{"formula": "SnSi9Ge2", "sg": "#42", "xc": "GFN1-xTB (tight binding)", "longitudinal speed of sound in a polycrystal [km/s]": 6.266, "transverse speed of sound in a polycrystal [km/s]": 3.183, "elastic Debye temperature [K]": 367.2}
{"formula": "Cs2TiGe3O9", "sg": "P63/m", "case": "neutral Ge vacancy, 30-atom cell", "xc": "HSE06", "calculated gap between filled and empty levels [eV]": 0.186, "net spin moment of the cell [μB]": 4, "largest spin moment on one atom [μB]": 0.979}
{"formula": "PdPb2", "sg": "#140", "case": "(101) facet, 11.3 Å slab", "xc": "LDA", "remark": "doubtful: it includes the strain energy of another functional's geometry", "surface energy [J/m²]": 0.79}
{"formula": "ordered Ga0.5Al0.5", "sg": "#166", "xc": "r2SCAN", "density of states within about 0.2 eV of the Fermi level [states/eV per atom]": 0.373, "mean Fermi velocity [10⁵ m/s]": 14.88}